LiAg7 (Fm-3m) by DFT (r2SCAN) -> density of states within about 0.2 eV of the Fermi level 0.257 states/eV per atom
C15 ScAl2 by RPBE -> density of states within about 0.2 eV of the Fermi level 0.593 states/eV per atom
Ge3Sn2C3 (P3m1, #156), at 4 GPa by DFT (r2SCAN) -> density of states within about 0.2 eV of the Fermi level 0.284 states/eV per atom
Bi2IrCoO6 (P4mm) by DFT-LDA -> density of states within about 0.2 eV of the Fermi level 0.637 states/eV per atom, spin polarisation near the Fermi level -51.53 %, largest spin moment on one atom 1.534 μB
CdBi2 (I4122) by DFT (PBE) (remark: doubtful) -> density of states within about 0.2 eV of the Fermi level 0.140 states/eV per atom
ordered ZrS1.5Te0.5 (P3m1, #156), -1.5% biaxial strain in the (0001) plane by DFT-LDA -> density of states within about 0.2 eV of the Fermi level 0.490 states/eV per atom
HfTaN2 (P-3m1, #164) by rev-vdW-DF2 -> density of states within about 0.2 eV of the Fermi level 0.419 states/eV per atom, mean Fermi velocity 4.743 10⁵ m/s
ScBN2 (Pmm2), on the lattice of AlBN2 by LAK -> density of states within about 0.2 eV of the Fermi level 0.127 states/eV per atom
ε-TiH2 (I4/mmm) by revPBE -> density of states within about 0.2 eV of the Fermi level 0.370 states/eV per atom, mean Fermi velocity 2.551 10⁵ m/s
1T-chromium diselenide, +3% uniaxial strain along [11-20] by DFT (PBEsol) -> density of states within about 0.2 eV of the Fermi level 0.623 states/eV per atom, mean Fermi velocity 3.592 10⁵ m/s, spin polarisation near the Fermi level 66.18 %, largest spin moment on one atom 2.499 μB
PtPdNi2 (I-4m2, #119) by DFT-LDA -> density of states within about 0.2 eV of the Fermi level 1.582 states/eV per atom, mean Fermi velocity 2.455 10⁵ m/s, spin polarisation near the Fermi level -61.37 %, largest spin moment on one atom 0.725 μB
Hf3Zr4In (Pmm2) by DFT-LDA -> density of states within about 0.2 eV of the Fermi level 0.929 states/eV per atom
Ti4WC5 (R-3m), +2% uniaxial strain along [0001], other dimensions held by DFT (PBEsol) -> density of states within about 0.2 eV of the Fermi level 0.229 states/eV per atom, energy relative to the unstrained cell 6.316 meV/atom, uniaxial stress, positive in tension 10.41 GPa
Ta4Nb2N3 (Cm, #8), -1% biaxial strain in the (001) plane by DFT (PBE) -> density of states within about 0.2 eV of the Fermi level 0.364 states/eV per atom
RbScRu2O6 (I-42m, #121) by DFT (PBEsol) -> density of states within about 0.2 eV of the Fermi level 0.597 states/eV per atom
AgCuZn2 (P4/mmm, #123) by WC -> density of states within about 0.2 eV of the Fermi level 0.256 states/eV per atom, mean Fermi velocity 11.93 10⁵ m/s
CuAuZn2Ge2 (R3m, #160) by optB88-vdW -> density of states within about 0.2 eV of the Fermi level 0.305 states/eV per atom
TiPtSi4 (Amm2, #38) by DFT (PBEsol) -> density of states within about 0.2 eV of the Fermi level 0.513 states/eV per atom
MoAl (Cmmm, #65) by DFT (PBEsol) -> density of states within about 0.2 eV of the Fermi level 0.562 states/eV per atom, mean Fermi velocity 6.149 10⁵ m/s
TaPb2CGe2 (P3m1, #156), at 0.5 GPa by DFT (PBE) -> density of states within about 0.2 eV of the Fermi level 0.460 states/eV per atom
Mn3Co3Ga2N2 (Pmmm, #47), -3% biaxial strain in the (100) plane, other dimensions held by DFT (PBEsol) -> density of states within about 0.2 eV of the Fermi level 0.770 states/eV per atom, spin polarisation near the Fermi level -5.12 %, largest spin moment on one atom 0.924 μB, energy relative to the unstrained cell 37.07 meV/atom, mean in-plane stress, positive in tension -21.46 GPa
GaH2F (P4/mmm, #123) by WC -> density of states within about 0.2 eV of the Fermi level 0.064 states/eV per atom
WC-type molybdenum phosphide, +2.4% biaxial strain in the (0001) plane, other dimensions held by AM05 -> density of states within about 0.2 eV of the Fermi level 0.444 states/eV per atom, mean Fermi velocity 5.636 10⁵ m/s
NbRe (Cmmm, #65) by DFT (r2SCAN) -> density of states within about 0.2 eV of the Fermi level 0.528 states/eV per atom, mean Fermi velocity 7.381 10⁵ m/s